First-principles data

Crystal & Symmetry & System & Functional & Remark & Result \\
\hline
Ru₂Ni₃Al₅ & Cmmm, #65 & - & DFT-LDA & - & density of states within about 0.4 eV of the Fermi level 0.443 states/eV per atom \\
tantalum disulfide & R3̄m, #166 & Au substitutional on Ta (Au(Ta)), 1 out of 8 & rVV10 & - & density of states within about 0.4 eV of the Fermi level 0.481 states/eV per atom \\
LiLa₂FeO₆ & R3̄, #148 & - & PBEsol+U & not the ground state & largest spin moment on one atom 3.004 μB \\
Ga₂Al₂NP₃ & Cm, #8 & (010) face, 5.5-Å-thick slab & WC & - & ionization energy 5.32 eV \\
MgPd3P & - & (010) film, about 8 Å thick (on the ordered crystal's own axes) & HISS+SOC & - & work function 4.59 eV \\
Ta₂VFe & P4/mmm, #123 & (110) face, 4.3-Å-thick slab & MGGAC & doubtful & work function 4.56 eV \\
Ag4SiGeTe6 & Cm & - & B3PW91 & - & computed band gap 1.31 eV \\
Ca₃STe₂ & P6₃/mmc, #194 & (101̄0) face, 11.0-Å-thick slab & optPBE-vdW & doubtful: it includes the strain energy of another functional's geometry & surface energy 1.05 J/m2 \\